[HSE06 ΔSCF on r²SCAN+rVV10 geometries] hydroxylated m-HfO2(001) at a bridging OH coverage of 7.6 nm⁻², Hf atom (in C4H13HfN2O; bonded to 2 N and O, and to 3 O of the surface) of the adsorbed product of the step O-Hf(NMe2)3* + H2O → O-Hf(NMe2)2(OH)* + HNMe2 (earlier: Hf(NMe2)4 binds at O-H and loses NMe2 as HNMe2), coverage 0.95 × 10¹⁴ cm⁻² (remark: not checked against measurements; the product may have lower forms; less sure for a transition metal in a compound): Hf 4f7/2 binding energy shift relative to Hf bonded to 4 N in gas-phase Hf(NMe2)4 = 0.60 eV